1. ε-FeSi(001) (space group P2_13), 6.6-Å-thick slab: MACE-MPA-0 (machine-learned potential) surface energy per unit area 2.13 J m-2
2. chalcopyrite-ordered InGaAs2(110), 8.3-Å-thick slab: HSE surface energy per unit area 0.58 J m-2